Computed values

When the reaction [TaF4(OH)(H2O)](aq) ⇌ [TaF4(OH)2]⁻(aq) + H⁺(aq) is calculated with r²SCAN-D4/SMD//B3LYP-D4 with no outer waters and a literature proton hydration energy (remark: the same calculation in ωB97M-V/SMD missed its lab check; the method's mean absolute error on like measurements is 4.0 log units), the negative base-10 logarithm of the acid dissociation constant at 25 °C is -2.3.
When the dissociation of aqueous [AlCl(H2O)5]²⁺ into [AlCl(OH)(H2O)4]⁺ and H⁺ is calculated with LC-ωPBE-D3(BJ)/SMD//B3LYP-D4 with no outer waters and a literature proton hydration energy (remark: the same calculation in ωB97M-V/SMD missed its lab check; the method's mean absolute error on like measurements is 4.1 log units), the negative base-10 logarithm of the acid dissociation constant at 25 °C is 1.2.
We ran ωB97M-V/SMD//B3LYP-D4 with 12 explicit outer waters on the aqueous equilibrium [AsO2(HO2)2]⁻ + H2O ⇌ [AsO2(HO2)2(OH)]²⁻ + H⁺ (ligand, in any protonation state: peroxide) (remark: this method missed its lab check; the method's mean absolute error on like measurements is 1.6 log units; a structure keeps a stray imaginary mode) and found that its negative base-10 logarithm of the acid dissociation constant at 25 °C is 10.0 and its standard-state reaction Gibbs free energy (25 °C) is 57.0 kJ mol⁻¹.
We ran LC-ωPBE-D3(BJ)/SMD//B3LYP-D4 with no outer waters and a literature proton hydration energy on the aqueous equilibrium C4H4O5²⁻ ⇌ C4H3O5³⁻ + H⁺ (ligand, in any protonation state: L-malate) (remark: the same calculation in ωB97M-V/SMD missed its lab check; the method's mean absolute error on like measurements is 3.8 log units) and found that its negative base-10 logarithm of the acid dissociation constant at 25 °C is 30.1.
When the aqueous equilibrium [Te(OH)6] ⇌ [TeO(OH)5]⁻ + H⁺ is calculated with PBE0-D3(BJ)/SMD//B3LYP-D4 with 12 explicit outer waters (remark: the same calculation in ωB97M-V/SMD missed its lab check; the method's mean absolute error on like measurements is 2.2 log units), the negative base-10 logarithm of the acid dissociation constant at 25 °C is 5.4.
We ran PBE0-D3(BJ)/SMD//B3LYP-D4 with no outer waters and a literature proton hydration energy on the reaction [ZrCl(OH)3(H2O)2](aq) ⇌ [ZrCl(OH)4(H2O)]⁻(aq) + H⁺(aq) (remark: the same calculation in ωB97M-V/SMD missed its lab check; the method's mean absolute error on like measurements is 4.1 log units) and found that its negative base-10 logarithm of the acid dissociation constant at 25 °C is 9.1.
When H⁺ release from [Y(H2O)8]³⁺ to form [Y(OH)(H2O)7]²⁺ in aqueous solution is calculated with PBE0-D3(BJ)/SMD//B3LYP-D4 with 12 explicit outer waters (remark: the same calculation in ωB97M-V/SMD missed its lab check; the method's mean absolute error on like measurements is 2.2 log units), the negative base-10 logarithm of the acid dissociation constant at 25 °C is 4.6.
When the aqueous equilibrium [InF3(H2O)4] ⇌ [InF3(OH)(H2O)2]⁻ + H2O + H⁺ is calculated with DLPNO-CCSD(T)/CBS//B3LYP-D4 plus ωB97M-V/SMD solvation with no outer waters and a literature proton hydration energy (remark: the same calculation in ωB97M-V/SMD missed its lab check; the method's mean absolute error on like measurements is 4.4 log units), the negative base-10 logarithm of the acid dissociation constant at 25 °C is 4.2.
We ran LC-ωPBE-D3(BJ)/SMD//B3LYP-D4 with no outer waters and a literature proton hydration energy on the aqueous equilibrium [Co(C2H3N3)(H2O)5]²⁺ ⇌ [Co(C2H2N3)(H2O)5]⁺ + H⁺ (ligand, in any protonation state: 1,2,4-triazole) (remark: the same calculation in ωB97M-V/SMD missed its lab check; the method's mean absolute error on like measurements is 4.1 log units) and found that its negative base-10 logarithm of the acid dissociation constant at 25 °C is 9.4.
When the dissociation of aqueous [Ga(H3SiO4)(H2O)5]²⁺ into [Ga(H3SiO4)(OH)(H2O)4]⁺ and H⁺ (ligand, in any protonation state: silicate) is calculated with r²SCAN-D4/SMD//B3LYP-D4 with 12 explicit outer waters (remark: the same calculation in ωB97M-V/SMD missed its lab check; the method's mean absolute error on like measurements is 2.6 log units), the negative base-10 logarithm of the acid dissociation constant at 25 °C is 2.4.
When the dissociation of [NbF5(OH)]⁻ into [NbOF5]²⁻ and H⁺ in water is calculated with DLPNO-CCSD(T)/CBS//B3LYP-D4 plus ωB97M-V/SMD solvation with no outer waters and a literature proton hydration energy (remark: the same calculation in ωB97M-V/SMD missed its lab check; the method's mean absolute error on like measurements is 4.4 log units), the negative base-10 logarithm of the acid dissociation constant at 25 °C is 1.3.
We ran LC-ωPBE-D3(BJ)/SMD//B3LYP-D4 with no outer waters and a literature proton hydration energy on the aqueous equilibrium [Ni(NH3)2(H2O)4]²⁺ ⇌ [Ni(NH3)2(OH)(H2O)3]⁺ + H⁺ (remark: the same calculation in ωB97M-V/SMD missed its lab check; the method's mean absolute error on like measurements is 4.1 log units) and found that its negative base-10 logarithm of the acid dissociation constant at 25 °C is 14.5.
When the protolytic equilibrium [Hf(C3H2O4)(OH)2(H2O)3] ⇌ H⁺ + [Hf(C3H2O4)(OH)3(H2O)]⁻ + H2O in aqueous medium (ligand, in any protonation state: malonate) is calculated with DLPNO-CCSD(T)/CBS//B3LYP-D4 plus ωB97M-V/SMD solvation with no outer waters and a literature proton hydration energy (remark: the same calculation in ωB97M-V/SMD missed its lab check; the method's mean absolute error on like measurements is 4.4 log units), the negative base-10 logarithm of the acid dissociation constant at 25 °C is 1.8.
We ran LC-ωPBE-D3(BJ)/SMD//B3LYP-D4 with no outer waters and a literature proton hydration energy on the reaction [VO(OH)3](aq) ⇌ [VO2(OH)2]⁻(aq) + H⁺(aq) (remark: the same calculation in ωB97M-V/SMD missed its lab check; the method's mean absolute error on like measurements is 4.1 log units) and found that its negative base-10 logarithm of the acid dissociation constant at 25 °C is 4.2.
When the loss of H⁺ and H2O from [Ce(C6H4O2)(H2O)6]⁺ to give [Ce(C6H4O2)(OH)(H2O)4] in water (ligand, in any protonation state: catecholate) is calculated with ωB97M-V/SMD//B3LYP-D4 with 12 explicit outer waters (remark: this method missed its lab check; the method's mean absolute error on like measurements is 1.6 log units), the negative base-10 logarithm of the acid dissociation constant at 25 °C is 12.6 and the standard-state reaction Gibbs free energy (25 °C) is 72.0 kJ mol⁻¹.
We ran r²SCAN-D4/SMD//B3LYP-D4 with no outer waters and a literature proton hydration energy on the dissociation of aqueous [Al(C2HO4)(H2O)4]²⁺ into [Al(C2O4)(H2O)4]⁺ and H⁺ (ligand, in any protonation state: oxalate) (remark: the same calculation in ωB97M-V/SMD missed its lab check; the method's mean absolute error on like measurements is 4.0 log units) and found that its negative base-10 logarithm of the acid dissociation constant at 25 °C is -7.5.
When the aqueous equilibrium [WO2(C3H2O4)(OH)(H2O)]⁻ ⇌ [WO2(C3H2O4)(OH)2]²⁻ + H⁺ (ligand, in any protonation state: malonate) is calculated with PBE0-D3(BJ)/SMD//B3LYP-D4 with no outer waters and a literature proton hydration energy (remark: the same calculation in ωB97M-V/SMD missed its lab check; the method's mean absolute error on like measurements is 4.1 log units), the negative base-10 logarithm of the acid dissociation constant at 25 °C is 6.7.
We ran ωB97M-V/SMD//B3LYP-D4 with no outer waters and a literature proton hydration energy on the acid dissociation equilibrium C2H6O2 ⇌ H⁺ + C2H5O2⁻ in aqueous solution (ligand, in any protonation state: ethylene glycol) (remark: this method missed its lab check; the method's mean absolute error on like measurements is 3.0 log units) and found that its negative base-10 logarithm of the acid dissociation constant at 25 °C is 22.2 and its standard-state reaction Gibbs free energy (25 °C) is 126.7 kJ mol⁻¹.
When the aqueous equilibrium [PbCl(H2O)3]⁺ ⇌ [PbCl(OH)(H2O)2] + H⁺ is calculated with ωB97M-V/C-PCM//B3LYP-D4 with no outer waters and a literature proton hydration energy (remark: the same calculation in ωB97M-V/SMD missed its lab check), the negative base-10 logarithm of the acid dissociation constant at 25 °C is 3.1.
When H⁺ release from [Ga(C6H5N3)(H2O)5]³⁺ to form [Ga(C6H5N3)(OH)(H2O)4]²⁺ in aqueous solution (ligand, in any protonation state: benzotriazole) is calculated with r²SCAN-D4/SMD//B3LYP-D4 with 12 explicit outer waters (remark: the same calculation in ωB97M-V/SMD missed its lab check; the method's mean absolute error on like measurements is 2.6 log units), the negative base-10 logarithm of the acid dissociation constant at 25 °C is -0.6.
We ran ωB97M-V/SMD//B3LYP-D4 with 12 explicit outer waters plus a DLPNO-CCSD(T) correction found without them on H⁺ release from [In(C2H8N2)(H2O)4]³⁺ to form [In(C2H8N2)(OH)(H2O)3]²⁺ in aqueous solution (ligand, in any protonation state: ethylenediamine) (remark: the same calculation in ωB97M-V/SMD missed its lab check; the method's mean absolute error on like measurements is 1.9 log units) and found that its negative base-10 logarithm of the acid dissociation constant at 25 °C is 4.0.
When H⁺ release from [Fe(NH3)(H2O)5]³⁺ to form [Fe(NH3)(OH)(H2O)4]²⁺ in aqueous solution is calculated with r²SCAN-D4/SMD//B3LYP-D4 with no outer waters and a literature proton hydration energy (remark: the same calculation in ωB97M-V/SMD missed its lab check; the method's mean absolute error on like measurements is 4.0 log units), the negative base-10 logarithm of the acid dissociation constant at 25 °C is -7.3.
When the aqueous equilibrium HNCS ⇌ NCS⁻ + H⁺ (ligand, in any protonation state: thiocyanate) is calculated with PBE0-D3(BJ)/SMD//B3LYP-D4 with no outer waters and a literature proton hydration energy (remark: the same calculation in ωB97M-V/SMD missed its lab check; the method's mean absolute error on like measurements is 3.8 log units), the negative base-10 logarithm of the acid dissociation constant at 25 °C is 2.8.
When the aqueous equilibrium [Ga(NO3)(H2O)5]²⁺ ⇌ [Ga(NO3)(OH)(H2O)4]⁺ + H⁺ (ligand, in any protonation state: nitrate) is calculated with r²SCAN-D4/SMD//B3LYP-D4 with 12 explicit outer waters (remark: the same calculation in ωB97M-V/SMD missed its lab check; the method's mean absolute error on like measurements is 2.6 log units), the negative base-10 logarithm of the acid dissociation constant at 25 °C is 1.9.
When the aqueous equilibrium [VO(O2)(OH)2]⁻ ⇌ [VO2(O2)(OH)]²⁻ + H⁺ (ligand, in any protonation state: peroxide) is calculated with DLPNO-CCSD(T)/CBS//B3LYP-D4 plus ωB97M-V/SMD solvation with no outer waters and a literature proton hydration energy (remark: the same calculation in ωB97M-V/SMD missed its lab check; the method's mean absolute error on like measurements is 4.4 log units; a large T1 diagnostic), the negative base-10 logarithm of the acid dissociation constant at 25 °C is 11.4.
When the solution-phase ionization [MoOF(OH)3]⁻ + H2O ⇄ [MoOF(OH)4]²⁻ + H⁺ (solvent: water) is calculated with PBE0-D3(BJ)/SMD//B3LYP-D4 with no outer waters and a literature proton hydration energy (remark: the same calculation in ωB97M-V/SMD missed its lab check; the method's mean absolute error on like measurements is 4.1 log units), the negative base-10 logarithm of the acid dissociation constant at 25 °C is 21.4.
We ran PBE0-D3(BJ)/SMD//B3LYP-D4 with no outer waters and a literature proton hydration energy on H⁺ release from [Cr(H2O)6]³⁺ to form [Cr(OH)(H2O)5]²⁺ in aqueous solution (remark: the same calculation in ωB97M-V/SMD missed its lab check; the method's mean absolute error on like measurements is 4.1 log units) and found that its negative base-10 logarithm of the acid dissociation constant at 25 °C is -3.4.
We ran r²SCAN-D4/SMD//B3LYP-D4 with 12 explicit outer waters on the aqueous equilibrium [VOF(OH)2] ⇌ [VO2F(OH)]⁻ + H⁺ (remark: the same calculation in ωB97M-V/SMD missed its lab check; the method's mean absolute error on like measurements is 2.6 log units; a species often fell apart among outer waters) and found that its negative base-10 logarithm of the acid dissociation constant at 25 °C is 0.1.
When the reaction [NbO(OH)3(H2O)2](aq) ⇌ [NbO(OH)4(H2O)]⁻(aq) + H⁺(aq) is calculated with PBE0-D3(BJ)/SMD//B3LYP-D4 with 12 explicit outer waters (remark: the same calculation in ωB97M-V/SMD missed its lab check; the method's mean absolute error on like measurements is 2.2 log units), the negative base-10 logarithm of the acid dissociation constant at 25 °C is 5.0.
When the reaction [MoO2(C4H5O6)(OH)(H2O)](aq) ⇌ [MoO2(C4H4O6)(OH)(H2O)]⁻(aq) + H⁺(aq) (ligand, in any protonation state: L-tartrate) is calculated with ωB97M-V/SMD//B3LYP-D4 with no outer waters and a literature proton hydration energy (remark: this method missed its lab check; the method's mean absolute error on like measurements is 4.1 log units), the negative base-10 logarithm of the acid dissociation constant at 25 °C is -3.0 and the standard-state reaction Gibbs free energy (25 °C) is -17.2 kJ mol⁻¹.
We ran ωB97M-V/SMD//B3LYP-D4 with 12 explicit outer waters plus a DLPNO-CCSD(T) correction found without them on the acid dissociation equilibrium C6H13NO4 ⇌ H⁺ + C6H12NO4⁻ in aqueous solution (ligand, in any protonation state: bicinate) (remark: the method's mean absolute error on like measurements is 1.0 log units) and found that its negative base-10 logarithm of the acid dissociation constant at 25 °C is 10.7.
We ran PBE0-D3(BJ)/SMD//B3LYP-D4 with no outer waters and a literature proton hydration energy on the aqueous equilibrium [Fe(C2H7NO)(H2O)5]³⁺ ⇌ [Fe(C2H6NO)(H2O)4]²⁺ + H2O + H⁺ (ligand, in any protonation state: ethanolamine) (remark: the same calculation in ωB97M-V/SMD missed its lab check; the method's mean absolute error on like measurements is 4.1 log units) and found that its negative base-10 logarithm of the acid dissociation constant at 25 °C is -0.9.